Simulation summary

Crystal, System, Functional, Remark, Piezoelectric constant e33 [C/m²], Piezoelectric constant e31 [C/m²], Piezoelectric constant e32 [C/m²], Piezoelectric constant e15 [C/m²], Piezoelectric constant e24 [C/m²]
polar orthorhombic (Pca21) HfO2 with Ta on 12.5% of the cation sites and N on 6.25% of the anion sites, "stress-free, one quasi-random Hf28Ta4O60N4 cell, single domain, axis 1 the long one and 3 along the polarization as counted from fluorite", PBEsol, not checked against measurements, -1.14, -1.74, -1.44, -0.32, 0.72